Ag₄SeTe [P2₁] by r2SCAN+D4 (remark: doubtful: it includes the strain energy of another functional's geometry) -> energy of mixing from Ag2Te and Ag2Se in the P212121 structure 4.844 meV/atom
Ag₈Se₃Te [P1] by HSE06 (remark: doubtful: it includes the strain energy of another functional's geometry) -> energy of mixing from Ag2Te and Ag2Se in the P212121 structure 3.191 meV/atom